Computed values

tetragonal MgCd2HgS4 in I-42m, +1% biaxial strain in the (001) plane | mBEEF | computed band gap: 1.79 eV
MgSnF6 in Fm-3m | hybrid DFT (HSE06) | computed band gap: 7.50 eV
hexagonal RbCdP in P6_3/mmc | DFT (PBEsol) | computed band gap: 0.24 eV
orthorhombic Ti3W in Amm2 | OFR2 | computed band gap: 0.00 eV
InGaAl2N4 in I-4, -1.5% biaxial strain in the (001) plane | vdW-DF-cx | computed band gap: 2.29 eV
orthorhombic Hf3TaPd2Sb6 in Fmm2 | r²SCAN+SOC | computed band gap: 0.00 eV
B2PAs in I-42d | DFT (r2SCAN) | computed band gap: 1.37 eV
rhombohedral IrCuAl4 in R-3m | revTPSS | computed band gap: 0.00 eV
orthorhombic VHfTaC3 in Imm2 | AM05 | computed band gap: 0.00 eV
orthorhombic RuRhPtAl3 in Amm2, +1.5% biaxial strain in the (001) plane | AM05 | computed band gap: 0.00 eV
tetragonal AgCd2GaTe4 in I-42m, +1% biaxial strain in the (001) plane | mBJ | computed band gap: 1.39 eV
monoclinic SrAsH in P2_1/m, -0.8% biaxial strain in the (010) plane | hybrid DFT (HSE06) | computed band gap: 1.21 eV
orthorhombic Zn3Te2O in Cmc2_1 | DFT (LDA) | computed band gap: 0.36 eV
tetragonal Ta3W3N4 in P4mm | v2-sregTM | computed band gap: 0.00 eV
orthorhombic tridymite (SiO2) in C222_1, +2% biaxial strain in the (100) plane | HISS | computed band gap: 8.18 eV [experimental value: unstrained SiO2 (amorphous, fused silica): band gap 9.0 eV (298 K)]
tetragonal Cr4Ga in I4/m | MGGAC | computed band gap: 0.00 eV